orthorhombic W2GeSi3 (Amm2), +3% isotropic strain within the (100) plane
functional: DFT-PBEsol
a: 4.516 angstrom
b lattice parameter: 4.704 angstrom
lattice parameter c: 8.141 angstrom
calculated density: 10.07 g cm⁻³
mean NN distance: 2.617 angstrom
shortest center-to-vertex distance in the W coordination polyhedron: 2.599 angstrom

cubic TiO2 (Fd-3m)
functional: DFT (LDA)
average electron effective mass: 0.89 m0
experiment: TiO2 (anatase, I41/amd): electron mass = 1 m_e (approximate)